{"formula": "tetragonal N2NbZr", "sg": "No. 123", "xc": "PBE", "N(E) within ~0.4 eV of E_F [states/eV per atom]": 0.450}
{"formula": "orthorhombic ordered Ta0.5Nb0.5W2", "sg": "No. 65", "case": "superlattice period 1 + 1", "xc": "PBEsol", "N(E) within ~0.4 eV of E_F [states/eV per atom]": 0.476}